Computed values

[PBEsol] ordered CaSe0.25Te0.75 [Cmmm, orthorhombic], I substituting for Se (I_Se), on 1 of 4 sublattice sites: energy of substitution = 1.1 eV